Computed values

Task: estimate the HSE06 result for TiSi2O6 (C222, no. 21) (P2 order with 67% unlike pairs) (remark: doubtful: it includes the strain energy of another functional's geometry).
Answer: configurational energy relative to the ordered C222 structure containing 67% unlike pairs -0.098 meV atom⁻¹